Computed values

With DFT-PBEsol, we obtain for the band of the C-C stretch of CH3 bonded to C (2 modes per cell) at the reacting site after the step O-H* + GaEt3 → O-GaEt2* + C2H6 on hydroxylated (-111) face of monoclinic-phase HfO₂ with singly coordinated OH at 2.3 nm⁻² and bridging OH at 2.3 nm⁻² (1.3 nm² surface cell) (remark: the product may have lower forms) a bond length averaged over the stretching bonds of 1.526 Å.
Calculations on the band of the symmetric C-H stretch of CH3 bonded to Al (2 modes per cell) at the reacting site after the step O-SiMe3* + AlMe3 → O-AlMe2* + SiMe4 (earlier: SiMe3(NMe2) binds at O-H and loses NMe2 as HNMe2) on alpha-cristobalite SiO₂ (101) surface carrying 4.9 × 10¹⁴ single silanols/cm² (1.6 nm² surface cell) with r2SCAN+rVV10 (remark: the product may have lower forms) yield a bond length averaged over the stretching bonds of 1.098 Å and a bond-projected interatomic force constant in Cartesian coordinates of 29.2 eV/Å².
With rev-vdW-DF2, we obtain for the band of the antisymmetric N-H stretch of weakly hydrogen-bonded NH2 bonded to Ga (2 modes per cell) at the reacting site before the step N-H* + SiMe3(NMe2) → N-SiMe3* + HNMe2 on GaN(10-10), with one NH2 on each top Ga and one H on each top N (1.0 nm² cell) a bond length averaged over the stretching bonds of 1.026 Å.
Calculations on the band of the Ge-Si stretch of SiH3 bonded to Ge (one mode per cell) at the reacting site after the step SiH4(g) → SiH3* + H* (at neighbouring atoms of two dimers in one row (bare Ge and bare Ge)) on clean Si(001)-2×1 (2.4 nm² cell) with rev-vdW-DF2 (remark: the product may have lower forms) yield a bond length averaged over the stretching bonds of 2.387 Å.
Calculations on the band of the C-H stretch of CH3 bonded to N (the lower in wavenumber of 2 such; one mode per cell) at the reacting site after the step Ge-H* + Hf(NEtMe)4 → Ge-NEtMe* + HfH(NEtMe)3 on Ge(100)-(2×1), with one H on each dimer atom (1.3 nm² cell) with r2SCAN+rVV10 (remark: the product may have lower forms) yield a bond length averaged over the stretching bonds of 1.103 Å and a bond-projected interatomic force constant in Cartesian coordinates of 27.0 eV/Å².
Calculations on the band of the C-O stretch of CO bonded to Ru (mixed with the C-O stretch of CO bonded to W; one mode per cell) at the reacting site after the step W(CO)6 → W(CO)5* + CO* on bare Ru(0001) (1.0 nm² cell) with rev-vdW-DF2 (remark: the product may have lower forms) yield a bond length averaged over the stretching bonds of 1.161 Å.
Calculations on the band of the antisymmetric N-H stretch of weakly hydrogen-bonded NH2 bonded to Si (one mode per cell) at the reacting site after the step N-H* + Ru(EtCp)(dmpd) → N-Ru(EtCp)* + Hdmpd (dmpd = 2,4-dimethylpentadienyl) on β-Si₃N₄(0001) with surface densities of 6.0 nm⁻² for NH₂ and 6.0 nm⁻² for NH (1.5 nm² surface cell) with r2SCAN+rVV10 (remark: the product may have lower forms) yield a bond length averaged over the stretching bonds of 1.010 Å, a bond-projected interatomic force constant in Cartesian coordinates of 41.9 eV/Å² and a H···N hydrogen bond distance of 2.22 Å.
Calculations on the band of the antisymmetric Zr-O stretch of OH bonded to In and Zr (mixed with the bend of OH bonded to In and Zr; one mode per cell) at the reacting site after the step O-ZrCl3* + H2O → O-ZrCl2(OH)* + HCl (earlier: ZrCl4 binds at O-H and loses Cl as HCl) on amorphous InGaZnO4 with 6.9 OH per nm² (1.2 nm² cell) with r2SCAN+rVV10 (remark: one small patch, and a learned potential made the glass; other bonds also changed, which the equation doesn't show; the product may have lower forms) yield a bond length averaged over the stretching bonds of 2.125 Å, a bond-projected interatomic force constant in Cartesian coordinates of 8.4 eV/Å² and a fraction of the band's vibrational character from the assigned motion of 50 %.
Calculations on the band of the symmetric Si-C stretch of CH3 bonded to Si (one mode per cell) at the reacting site after the step SiMe2(NMe2)2 → SiMe2(NMe2)* + NMe2* on (0001)-oriented α-Al₂O₃ with a bare surface (1.4 nm² surface cell) with DFT-PBEsol (remark: other bonds also changed, which the equation doesn't show; the product may have lower forms) yield a bond length averaged over the stretching bonds of 1.845 Å.
With rev-vdW-DF2, we obtain for the band of the symmetric C-H stretch of CH3 bonded to C (the lower in wavenumber of 2 such; one mode per cell) at the reacting site before the step ZnEt* → Zn* + Et* (earlier: ZnEt2 dissociates at its bond to Et) on clean (111) surface of iridium (1.0 nm² surface cell) a bond length averaged over the stretching bonds of 1.108 Å.
Calculations on the band of the antisymmetric Ru-C stretch of CH2 bonded to C and Ru (mixed with the skeletal bend at C bonded to three C and Ru; torsion of CH3 bonded to C; 2 modes per cell) at the reacting site after the step Ru(dmbd)(CO)3 → Ru(dmbd)(CO)2* + CO* (dmbd = 2,3-dimethylbutadiene) on clean (110) surface of tungsten (1.1 nm² surface cell) with DFT-PBEsol (remark: the product may have lower forms) yield a bond length averaged over the stretching bonds of 2.194 Å.
Calculations on the band of the Si-H stretch of SiH bonded to two Ge and Si (one mode per cell) at the reacting site after the step Si2H6(g) → Si2H5* + H* (at the two atoms of one dimer (bare Si and bare Si)) on clean Si₀.₅Ge₀.₅(001)-2×1 (2.5 nm² surface cell) with rev-vdW-DF2 (remark: the product may have lower forms) yield a bond length averaged over the stretching bonds of 1.507 Å.
With rev-vdW-DF2, we obtain for the band of the antisymmetric C-H stretch of CH3 bonded to N (the lower in wavenumber of 2 such; one mode per cell) at the reacting site after the step SiMe3(NMe2) → SiMe3* + NMe2* on pristine hexagonal La₂O₃(0001) (1.2 nm² surface cell) (remark: the product may have lower forms) a bond length averaged over the stretching bonds of 1.111 Å.
With DFT-PBEsol, we obtain for the band of the antisymmetric Mo-O stretch of O bonded to Mo (mixed with the bend of NH bonded to three Al; one mode per cell) at the reacting site after the step O-H* + MoO2Cl2 → O-MoO2Cl* + HCl on (10-10) face of AlN whose topmost Al atoms each carry one OH and whose topmost N atoms each carry one H (0.9 nm² surface cell) (remark: the product may have lower forms) a bond length averaged over the stretching bonds of 1.704 Å.
Calculations on the band of the C-O stretch of O bonded to C and two Mo (the 3rd highest in wavenumber of 3 such; one mode per cell) at the reacting site after the step Ru(dmbd)(CO)3 → Ru(dmbd)(CO)2* + CO* (dmbd = 2,3-dimethylbutadiene) on clean (110) surface of molybdenum (1.1 nm² surface cell) with rev-vdW-DF2 (remark: the product may have lower forms) yield a bond length averaged over the stretching bonds of 1.349 Å.
Calculations on the band of the Mo-O stretch of O bonded to Mo and two Ti (mixed with the symmetric Mo-O stretch of O bonded to Mo and Ti; one mode per cell) at the reacting site after the step MoO2Cl* → MoO2* + Cl* (earlier: MoO2Cl2 dissociates at its bond to Cl) on clean anatase TiO₂(101) (1.2 nm² surface cell) with DFT-PBEsol (remark: the product may have lower forms) yield a bond length averaged over the stretching bonds of 1.862 Å.
With r2SCAN+rVV10, we obtain for the band of the symmetric Co-F stretch of F bonded to two Co and Mo (mixed with the Mo-F stretch of F bonded to two Co and Mo; 2 modes per cell) at the reacting site after the step MoF6 → MoF5* + F* on clean (0001) surface of cobalt (0.8 nm² surface cell) (remark: the product may have lower forms) a bond length averaged over the stretching bonds of 2.108 Å, a bond-projected interatomic force constant in Cartesian coordinates of 2.5 eV/Å² and a fraction of the band's vibrational character from the assigned motion of 59 %.
Calculations on the band of the O-H stretch of OH bonded to two Zr (one mode per cell) at the reacting site after the step O-H* + MoO2Cl2 → O-MoO2Cl* + HCl on hydroxylated monoclinic ZrO2(001), with 7.5 bridging OH per nm² (1.1 nm² cell) with DFT-PBEsol (remark: the product may have lower forms) yield a bond length averaged over the stretching bonds of 0.971 Å.